Within TPSS, Ge2S3Te (P3m1) is found to have a density of electronic states g(E) within roughly 0.2 eV on either side of the Fermi level of 0.355 states/eV per atom.

Within LDA, Co4AlIn2Ge (Pmmm, #47) ((001) biaxial strain, ε_∥ = +4.5%, ε_⊥ = 0) is found to have a density of electronic states g(E) within roughly 0.2 eV on either side of the Fermi level of 0.613 states/eV per atom, a spin polarization near the Fermi level of 11.59 % and a largest atomic spin magnetic moment of 0.704 μ_B.

Within PBEsol, NiCu2 (P-3m1, #164) (uniaxial [11-20] strain of +0.75%) is found to have a density of electronic states g(E) within roughly 0.2 eV on either side of the Fermi level of 0.594 states/eV per atom, a mean Fermi velocity ⟨v_F⟩ of 4.757 10⁵ m/s, a total energy per atom referenced to zero strain of 0.450 meV per atom and an applied uniaxial stress (σ > 0 for tension) of 1.631 GPa.

CaLaPdAu (F-43m, #216) was studied in LDA, where its density of electronic states g(E) within roughly 0.2 eV on either side of the Fermi level equals 0.590 states/eV per atom and its mean Fermi velocity ⟨v_F⟩ equals 5.816 10⁵ m/s.

HfCu5Al4 (P4/mmm, #123) was studied in r2SCAN+SOC, where its density of electronic states g(E) within roughly 0.2 eV on either side of the Fermi level equals 0.357 states/eV per atom.

ordered Sr0.5Ca0.5Mn2Ge2 (Cmmm, #65) was studied in PBEsol+SOC, where its density of electronic states g(E) within roughly 0.2 eV on either side of the Fermi level equals 0.805 states/eV per atom, its largest atomic spin magnetic moment equals 3.213 μ_B and its maximum magnitude of the site-projected orbital moment equals 0.022 μ_B.

LaYPd2Ga2 (P-3m1) (on the lattice of LaScPd2Ga2) was studied in PBEsol+SOC, where its density of electronic states g(E) within roughly 0.2 eV on either side of the Fermi level equals 0.681 states/eV per atom.

Within PBEsol, YAl2Ge2 (P-3m1, #164) is found to have a density of electronic states g(E) within roughly 0.2 eV on either side of the Fermi level of 0.311 states/eV per atom, a Drude plasma energy ħω_p averaged over directions of 4.743 eV, an unscreened plasma energy in the basal plane of 5.651 eV, an orientation-averaged ρλ product of 17.77 10⁻¹⁶ Ω m² and a basal-plane ρλ of 12.77 10⁻¹⁶ Ω m².

Os6AlSi (P4/mmm) (on the lattice of Ni6AlSi) was studied in HSE06, where its density of electronic states g(E) within roughly 0.2 eV on either side of the Fermi level equals 0.900 states/eV per atom.

PtNiAl2 (Fm-3m) was studied in optB86b-vdW, where its density of electronic states g(E) within roughly 0.2 eV on either side of the Fermi level equals 0.389 states/eV per atom, its mean Fermi velocity ⟨v_F⟩ equals 7.980 10⁵ m/s, its Drude plasma energy ħω_p averaged over directions equals 7.250 eV and its orientation-averaged ρλ product equals 8.010 10⁻¹⁶ Ω m².

Hf2SbS (R3m, #160) was studied in OFR2, where its density of electronic states g(E) within roughly 0.2 eV on either side of the Fermi level equals 0.588 states/eV per atom and its mean Fermi velocity ⟨v_F⟩ equals 4.988 10⁵ m/s.

Within PBEsol, CuGeSiP3 (Cm, #8) is found to have a density of electronic states g(E) within roughly 0.2 eV on either side of the Fermi level of 0.080 states/eV per atom, a VRH shear modulus G of 53.96 GPa, a modulus of elasticity (Hill average) of 136.6 GPa, a Poisson's ratio (Hill) of 0.266, a v_L (polycrystal) of 6.594 km s⁻¹ and a polycrystalline transverse sound velocity of 3.726 km s⁻¹.